Calculated properties

r2SCAN molecular dynamics predicts that the Al recoil in Al₂O₃ (corundum structure, bonded to 6 O, 190-atom cell at 0 K, kicked about 3° off [0001], 46° from pointing at a bonded neighbour, on a line that passes 0.1 Å from the Al atom 2.6 Å ahead) (remark: not checked against measurements) has a stored energy E_stored of the relaxed displacement damage from a primary knock-on atom of 27.1 eV of 2.30 eV, a stored energy E_stored of the relaxed displacement damage from a primary knock-on atom of 29.7 eV of 2.30 eV, a stored energy E_stored of the relaxed displacement damage from a primary knock-on atom of 35.7 eV of 2.30 eV, a stored energy E_stored of the relaxed displacement damage from a primary knock-on atom of 42.8 eV of 3.71 eV, a stored energy E_stored of the relaxed displacement damage from a primary knock-on atom of 46.9 eV of 6.81 eV and a stored energy E_stored of the relaxed displacement damage from a primary knock-on atom of 51.4 eV of 8.09 eV.